- KNaS (space group Pnma, #62), point defect V_Na: r2SCAN with HSE06 band edges (remark: further charges may be stable) emission linewidth at 300 K for electron capture by the 0 charge state 0.43 eV